First-principles data

| compound | space group | case | experimental value | functional | remark | result |
|---|---|---|---|---|---|---|
| monoclinic Hg2Cd2SeTe3 | Pm | - | - | SevenNet-0 (machine-learned potential) | - | bulk modulus 36 GPa |
| TlCl | Pm-3m | - | band gap = 3.22 eV (indirect) | GW (G₀W₀@PBE) | - | computed band gap 3.42 eV |
| zinc-blende titanium monocarbide | - | - | TiC (rock-salt, Fm-3m): bulk modulus = 242 GPa | GGA-PBEsol | - | bulk modulus 173 GPa |
| MgCd3Zn2O6 | P3m1 | +3.38% shear strain between [11-20] and [1-100] | - | GGA-PBE | - | energy relative to the unstrained cell 1.411 meV/atom; shear stress 0.922 GPa |
| monoclinic sodium yttrium scandium sulfide NaY2ScS4 | C2/m | under uniaxial strain of +1.5% in the [010] direction | - | GGA-PBE | - | lattice constant a 12.69 Å; lattice constant b 3.930 Å; lattice constant c 6.745 Å; density 3.755 g/cm³; mean distance to the nearest neighbour 2.701 Å; shortest distance from Na to its first shell of neighbours 2.752 Å |
| orthorhombic praseodymium manganese germanide Pr2MnGe3 | Fmmm | - | - | GGA-PBE | - | formation energy -0.57 eV/atom |
| PtSnS3Se | - | ultrathin sheet | - | GGA-PBEsol | doubtful | electron affinity 5.02 eV |
| Co2PdSi6 | I4/mmm | - | - | GGA-PBE | - | lowest optical phonon at the zone centre (negative if imaginary) 117.5 cm⁻¹ |
| β-tridymite silicon dioxide | P63/mmc | under uniaxial strain of +2.4% in the [11-20] direction | SiO2 (amorphous): electron mass = 0.5 m_e (film, tunnelling effective mass, thermally grown thin oxide, Fowler-Nordheim tunnelling) | r²SCAN | - | mean electron effective mass 0.60 m_e |
| Sc2InAl2N5 | I4/mmm | - | - | GGA-PBEsol | - | formation energy -1.25 eV/atom |
| tetragonal niobium tungsten nickel silicide NbWNiSi6 | I4mm | - | - | GGA-PBE | - | density of states within about 0.2 eV of the Fermi level 0.226 states/eV per atom |
| tetragonal Al3PAs2 | I-4m2 | - | - | GGA-PBE | - | elastic constant C13 52.85 GPa; elastic constant C33 110.4 GPa; elastic constant C44 54.00 GPa; Poisson's ratio (Hill average) 0.256; Vickers hardness (empirical estimate) 6.362 GPa; longitudinal speed of sound in a polycrystal 6.330 km/s |